gaseous Co(CO)2(NO)(OH2), name: aquadicarbonyl(nitrosyl)cobalt / binary-encounter-Bethe (BEB) theory on G0W0 levels//ωB97X-D3(BJ) (remark: not checked against measurements; spin-contaminated) / electron collisional ionisation rate coefficient in a Maxwellian plasma with kT_e = 2 eV: 6.2e-16 m³/s / electron collisional ionisation rate coefficient in a Maxwellian plasma with kT_e = 3 eV: 3.6e-15 m³/s / electron collisional ionisation rate coefficient in a Maxwellian plasma with kT_e = 5 eV: 2e-14 m³/s / electron collisional ionisation rate coefficient in a Maxwellian plasma with kT_e = 10 eV: 9.8e-14 m³/s
gaseous LuH, name: lutetium monohydride / binary-encounter-Bethe (BEB) theory on G0W0 levels//ωB97X-D3(BJ) (remark: not checked against measurements) / electron collisional ionisation rate coefficient in a Maxwellian plasma with kT_e = 2 eV: 1.5e-15 m³/s / electron collisional ionisation rate coefficient in a Maxwellian plasma with kT_e = 3 eV: 6.3e-15 m³/s / electron collisional ionisation rate coefficient in a Maxwellian plasma with kT_e = 5 eV: 2.3e-14 m³/s / electron collisional ionisation rate coefficient in a Maxwellian plasma with kT_e = 10 eV: 7.3e-14 m³/s
gaseous FeH(CO), name: carbonylhydridoiron / binary-encounter-Bethe (BEB) theory on G0W0 levels//ωB97X-D3(BJ) (remark: not checked against measurements) / electron collisional ionisation rate coefficient in a Maxwellian plasma with kT_e = 2 eV: 3.5e-16 m³/s / electron collisional ionisation rate coefficient in a Maxwellian plasma with kT_e = 3 eV: 2.3e-15 m³/s / electron collisional ionisation rate coefficient in a Maxwellian plasma with kT_e = 5 eV: 1.2e-14 m³/s / electron collisional ionisation rate coefficient in a Maxwellian plasma with kT_e = 10 eV: 5.5e-14 m³/s
gaseous SiH(OEt)3, name: triethoxysilane / binary-encounter-Bethe (BEB) theory on Hartree-Fock orbitals with an ωB97M-V threshold (remark: not checked against measurements) / electron collisional ionisation rate coefficient in a Maxwellian plasma with kT_e = 2 eV: 2.3e-16 m³/s / electron collisional ionisation rate coefficient in a Maxwellian plasma with kT_e = 3 eV: 2.5e-15 m³/s
gaseous SiMeF, name: fluoro(methyl)silicon / binary-encounter-Bethe (BEB) theory on G0W0 levels//ωB97X-D3(BJ) (remark: not checked against measurements) / electron collisional ionisation rate coefficient in a Maxwellian plasma with kT_e = 2 eV: 2.5e-16 m³/s / electron collisional ionisation rate coefficient in a Maxwellian plasma with kT_e = 3 eV: 1.8e-15 m³/s / electron collisional ionisation rate coefficient in a Maxwellian plasma with kT_e = 5 eV: 1e-14 m³/s / electron collisional ionisation rate coefficient in a Maxwellian plasma with kT_e = 10 eV: 5.2e-14 m³/s